First-principles data

* YAgSn2Se4 (P2/m), (10-1) surface, ending in half a plane of AgSnSe2 over YSnSe2: r2SCAN+rVV10 shift of the outer Se atoms toward the vacuum, relative to the slab midplane -0.05 Å, shift of the outer Ag atoms toward the vacuum, relative to the slab midplane -0.53 Å, shift of the outer Sn atoms toward the vacuum, relative to the slab midplane -0.22 Å
* triclinic erbium cobalt bromide Er6CoBr10 (010) (No. 2), Br termination above Br and Er: r2SCAN+rVV10 shift of the outer Br atoms toward the vacuum, relative to the slab midplane 0.01 Å
* monoclinic strontium magnesium silicide Sr11Mg2Si10 (001) (No. 12), half a layer of Sr termination above Si: DFT (r2SCAN) shift of the outer Sr atoms toward the vacuum, relative to the slab midplane 0.29 Å
* rhombohedral titanium niobium carbide TiNbC2 (0001) (No. 166), half a layer of Ti termination above C: DFT (r2SCAN) shift of the outer Ti atoms toward the vacuum, relative to the slab midplane -0.27 Å
* La3B2N4 (Immm), (001) surface, ending in La over 2 N: DFT (r2SCAN) shift of the outer La atoms toward the vacuum, relative to the slab midplane -0.22 Å
* Nb2Pt3 (Immm), (001) surface, ending in Pt over Nb: DFT (r2SCAN) shift of the outer Pt atoms toward the vacuum, relative to the slab midplane -0.07 Å
* trigonal iridium silicide Ir3Si2 (10-10) (No. 164), half a layer of Ir termination above IrSi: DFT (r2SCAN) shift of the outer Ir atoms toward the vacuum, relative to the slab midplane -0.28 Å
* monoclinic Sr2GeO4 (strontium orthogermanate) (No. 14), (001)-oriented surface, SrO termination above O: DFT (r2SCAN) shift of the outer O atoms toward the vacuum, relative to the slab midplane -0.32 Å, shift of the outer Sr atoms toward the vacuum, relative to the slab midplane -0.19 Å